- low-density a-InGaZnO<sub>4</sub> model with ρ = 5.53 g·cm⁻³, O atom (bonded to 2 Ga and 1 Zn; 3.21 Å from the defect) at an O vacancy (charge 0; the missing O was bonded to 1 In and 2 Ga; nearest metals Ga at 1.5 Å, In at 1.7 Å, Ga at 2.5 Å, Zn at 3.3 Å and In at 3.4 Å): LAK on r2SCAN geometries (remark: such values missed their lab check; a learned potential made the glass) ¹⁷O QCC (C_Q) 5.63 MHz
- amorphous In-Ga-Zn-O (In:Ga:Zn = 1:2:1), O atom (bonded to 2 Ga and 1 Zn; 3.54 Å from the defect) at an O vacancy holding one H (charge +1; as H on metal; the missing O was bonded to 1 In, 1 Ga and 1 Zn; nearest metals Ga at 1.8 Å, In at 2.1 Å, Zn at 2.5 Å, Ga at 2.8 Å and Zn at 3.4 Å): r2SCAN (remark: such values missed their lab check; a learned potential made the glass) ¹⁷O QCC (C_Q) 5.11 MHz, quadrupolar asymmetry parameter η<sub>Q</sub> 0.51
- amorphous In-Ga-Zn-O (In:Ga:Zn = 1:3:6), O atom (bonded to 3 Ga; 3.25 Å from the defect) at an O vacancy (charge +2; the missing O was bonded to 1 Ga and 3 Zn; nearest metals Zn at 2.2 Å, Ga at 2.5 Å, Zn at 2.6 Å, Zn at 2.7 Å and Zn at 3.4 Å): LAK on r2SCAN geometries (remark: such values missed their lab check; a learned potential made the glass; the sign means little, as η is near 1) ¹⁷O QCC (C_Q) 5.36 MHz
- amorphous gallium zinc oxide with an atomic Ga:Zn ratio of 5:1, O atom (bonded to 3 Ga; 3.73 Å from the defect) at interstitial H (charge +1; as a hydroxyl; nearest metals Ga at 2.5 Å, Ga at 2.5 Å, Zn at 2.5 Å, Zn at 2.5 Å and Ga at 2.6 Å): r2SCAN (remark: such values missed their lab check; a learned potential made the glass; includes a lasting rearrangement of the glass) ¹⁷O QCC (C_Q) 5.26 MHz, quadrupolar asymmetry parameter η<sub>Q</sub> 0.29
- amorphous indium gallium oxide with an atomic In:Ga ratio of 3:1, O atom (bonded to 3 In and 1 Ga; to 4 In without the defect; 1.76 Å from the defect) at an O vacancy (charge +2; the missing O was bonded to 3 In and 1 Ga; nearest metals Ga at 1.9 Å, In at 2.3 Å, In at 2.5 Å, In at 2.5 Å and In at 3.4 Å): HSE06 on r2SCAN geometries (remark: such values missed their lab check; a learned potential made the glass; includes a lasting rearrangement of the glass) ¹⁷O QCC (C_Q) 1.63 MHz
- amorphous In-Ga-Zn-O (In:Ga:Zn = 3:1:1), O atom (bonded to 2 In and 1 Ga; 3.29 Å from the defect) at interstitial H (charge +1; as a hydroxyl; nearest metals In at 2.4 Å, In at 2.8 Å, Zn at 2.8 Å, In at 2.8 Å and In at 2.9 Å): r2SCAN (remark: such values missed their lab check; a learned potential made the glass) ¹⁷O QCC (C_Q) 5.08 MHz, quadrupolar asymmetry parameter η<sub>Q</sub> 0.34
- amorphous indium zinc oxide with an atomic In:Zn ratio of 1:3, O atom (bonded to 4 Zn; 2.57 Å from the defect) at an O vacancy (charge +2; the missing O was bonded to 4 Zn; nearest metals Zn at 2.4 Å, Zn at 2.5 Å, Zn at 2.5 Å, Zn at 2.6 Å and Zn at 2.8 Å): r2SCAN (remark: such values missed their lab check; a learned potential made the glass; the sign means little, as η is near 1) ¹⁷O QCC (C_Q) 2.52 MHz, quadrupolar asymmetry parameter η<sub>Q</sub> 0.94
- amorphous In-Ga-Zn oxide (In:Ga:Zn = 2:1:3), O atom (bonded to 2 In and 1 Ga; 3.15 Å from the defect) at an O vacancy (charge 0; the missing O was bonded to 2 In, 1 Ga and 1 Zn; nearest metals In at 1.9 Å, In at 2.2 Å, Ga at 2.4 Å, Zn at 3.0 Å and Zn at 3.4 Å): r2SCAN (remark: such values missed their lab check; a learned potential made the glass; includes a lasting rearrangement of the glass; the sign means little, as η is near 1) ¹⁷O QCC (C_Q) -4.50 MHz, quadrupolar asymmetry parameter η<sub>Q</sub> 0.91
- amorphous In-Ga-Zn-O (In:Ga:Zn = 5:1:6), O atom (bonded to 3 In and 1 Zn; 3.46 Å from the defect) at an O vacancy holding two H (charge +2; as one H on metal and a hydroxyl; the missing O was bonded to 1 In, 1 Ga and 1 Zn; nearest metals Zn at 1.7 Å, Ga at 2.0 Å, In at 2.8 Å, Zn at 3.3 Å and Zn at 3.3 Å): r2SCAN (remark: such values missed their lab check; a learned potential made the glass; the sign means little, as η is near 1) ¹⁷O QCC (C_Q) 1.96 MHz, quadrupolar asymmetry parameter η<sub>Q</sub> 0.95
- amorphous In-Ga-Zn-O (In:Ga:Zn = 3:1:2), O atom (bonded to 1 In, 1 Ga and 1 Zn; 3.19 Å from the defect) at an O vacancy (charge 0; the missing O was bonded to 3 In; nearest metals In at 1.3 Å, In at 1.9 Å, In at 2.6 Å, In at 3.6 Å and Zn at 3.8 Å): r2SCAN (remark: such values missed their lab check; a learned potential made the glass) ¹⁷O QCC (C_Q) 3.91 MHz, quadrupolar asymmetry parameter η<sub>Q</sub> 0.75